InGa5AsSb5 in P3m1, trigonal, neutral vacant antimony site (site 5 of 5), supercell size: 36 atoms, reference: pure elements; SCAN (remark: doubtful: it includes the strain energy of another functional's geometry); formation energy 1.54 eV
HfAt4 in P-1, triclinic, neutral vacant astatine site (1-fold site), 30-site supercell, μ_Hf at the Hf-rich limit; r2SCAN+D3(BJ)-ATM (remark: doubtful: it includes the strain energy of another functional's geometry); formation energy 1.01 eV
Ti-Ta-Mo compound Ti6Ta2Mo in P-3, trigonal, neutral titanium on the tantalum site, supercell size: 27 atoms, reference: pure elements; DFT-PBEsol; formation energy -0.18 eV
Mg-Pt compound Mg5Pt2 in P-1, triclinic, neutral vacant magnesium site (next to 4 Mg and 4 Pt), 28-site supercell, μ_Pt at the Pt-rich limit; DFT-r2SCAN; formation energy 0.86 eV
ordered Ta0.6Nb0.4N in P-6m2, hexagonal, neutral vacant nitrogen site (next to 6 Nb), supercell size: 40 atoms, reference: pure elements; DFT-r2SCAN; formation energy 4.87 eV
Ga8P3As3Sb2 in Amm2, orthorhombic, neutral vacant gallium site (next to 4 As), supercell size: 32 atoms, reference: pure elements; DFT (LDA) (remark: doubtful: it includes the strain energy of another functional's geometry); formation energy 3.14 eV
Fe-In compound Fe3In in P63/mmc, hexagonal, neutral vacant indium site, 24-site supercell, μ_In at the In-rich limit; PET-OMat-S (machine-learned potential); formation energy 2.38 eV
SrRh4Si3 (strontium rhodium silicide) in P4/mmm, tetragonal, neutral native strontium interstitial, supercell size: 32 atoms, reference: pure elements; DFT-r2SCAN (remark: doubtful); formation energy 4.93 eV
Zr4GaSi (zirconium gallium silicide) in I422, tetragonal, neutral native zirconium interstitial, supercell size: 24 atoms, reference: pure elements; r2SCAN+D3(BJ); formation energy 5.07 eV
Ti-Mn-Al compound TiMnAl2 in P4/mmm, tetragonal, neutral aluminum on the manganese site, supercell size: 32 atoms, reference: pure elements; DFT-PBEsol; formation energy 0.40 eV
Pd15CuIn4 in P4/mmm, neutral Pd vacancy (site 5 of 6), 40-atom cell, from the pure elements; PET-MAD-S 1.6 (machine-learned potential); formation energy 1.26 eV
Mo-Ni-Ga compound MoNi9Ga2 in P4/mmm, tetragonal, neutral vacant nickel site (site 1 of 4), supercell size: 48 atoms, reference: pure elements; DFT-PBEsol; formation energy 2.01 eV